First-principles data

r2SCAN predicts that an H on metal at an O vacancy holding two H (charge +2) in amorphous InGaZnO4 (a-InGaZnO4) (remark: such values missed their lab check, which had only other elements; a learned potential made the glass; some sites aren't minima in HSE06; some sites include a lasting rearrangement of the glass) has a ²H nuclear quadrupole coupling constant C_Q (mean absolute value, 15 sites) of 0.053 MHz, a smallest absolute ²H quadrupole coupling constant C_Q among 15 sites of 0.025 MHz, a largest absolute ²H quadrupole coupling constant C_Q among 15 sites of 0.073 MHz, a ²H C_Q magnitude std. dev. (1σ, 15 sites) of 0.012 MHz, a size of the quadrupole coupling C_Q of ²H (mean over the 4 sites where it's bonded to 2 In) of 0.047 MHz and a size of the quadrupole coupling C_Q of ²H (mean over the 4 sites where it's bonded to 1 In and 1 Ga) of 0.056 MHz.